DFT results

Calculations on SrMgAg2In2 in P-3m1, No. 164 (shear strain of +4.5% between the [1-100] and [0001] directions) with PET-MAD-S 1.6 (machine-learned potential) (remark: without LO-TO splitting) yield a highest Γ-point phonon frequency of 191 cm-1. Calculations on MoCd4 in Im-3m, No. 229 with HSE yield a computed energy band gap of 0.0 eV. With DFT-LDA, we obtain for Sr2ZnTe2F2 in P-4m2 (+1.2% biaxial strain in the (100) plane) a computed energy band gap of 1.4 eV. With r²SCAN, we obtain for Y4InAl in P-6m2 a minimum optical phonon frequency ω_min at the Γ point (imaginary modes negative) of 71.51 cm-1. Calculations on SiSe2 in I-42d, No. 122 ((001)-plane biaxial strain: +1.2%) with WC yield a total energy per atom referenced to zero strain of 0.229 meV atom⁻¹ and an average in-plane normal stress (+ tensile, − compressive) of 0.207 GPa. Calculations on Ag3Cu in I4/mmm, No. 139 with EAM (force field) (remark: without LO-TO splitting) yield a highest Γ-point phonon frequency of 187 cm-1. Calculations on PtNi4 in I4/m, No. 87 ([110] axis strained uniaxially by -4.5%) with N12 yield a density of electronic states g(E) within roughly 0.2 eV on either side of the Fermi level of 1.510 states/eV per atom, a spin polarization near the Fermi level of -72.23 % and a maximum local spin moment of 0.608 μB. Calculations on MgAgAsO4 in Cmcm with MN12-SX yield a computed energy band gap of 2.9 eV. Calculations on SrMgSn2Al in I-4m2 with DFT-LDA yield a density of electronic states g(E) within roughly 0.2 eV on either side of the Fermi level of 0.347 states/eV per atom. Calculations on Mg9InGa2 in P4/mmm, No. 123 with HSE (remark: doubtful: it includes the strain energy of another functional's geometry) yield a formation enthalpy of -0.1 eV per atom. With HSE, we obtain for Ti2NbBi in P4/mmm, No. 123 a computed energy band gap of 0.0 eV. With GGA-PBEsol, we obtain for PbGe2Si3N8 in R-3m, No. 166 a C13 of 88.69 GPa, a C33 of 463.3 GPa, a C44 of 150.3 GPa, a Poisson's ratio (Voigt–Reuss–Hill average) of 0.208, an aggregate compressional wave velocity VP of 8.214 km s⁻¹ and a transverse elastic wave velocity in the polycrystal of 4.988 km s⁻¹. Calculations on chalcopyrite AgAlSe2 ([100] axis strained uniaxially by +2%) with DD-RSH-CAM yield a computed energy band gap of 2.8 eV. Measurements on unstrained AgAlSe2 (chalcopyrite, I-42d) find a band gap of 2.55 eV. With r²SCAN, we obtain for SrPbSn2O6 in R3, No. 146 a formation enthalpy of -2.0 eV per atom. Calculations on CaCoMnGe2 in I-4m2, No. 119 with GGA-PBEsol yield a density of electronic states g(E) within roughly 0.2 eV on either side of the Fermi level of 0.506 states/eV per atom, a spin polarization near the Fermi level of -21.10 %, a Voigt–Reuss–Hill shear modulus of 55.90 GPa, a VRH-averaged elastic modulus E of 141.3 GPa, a C11 of 163.8 GPa and a C12 of 53.29 GPa. Calculations on ordered Hf0.5Zr1.5Pd in P4mm, No. 99 with WC yield a computed energy band gap of 0.0 eV.